Compound  Theory  Remark  Barrier height ΦBp [eV]
Ti3Ni gate electrode on a-SiO2  r2SCAN with HSE06 band edges  a learned potential made the glass; doubtful  5.502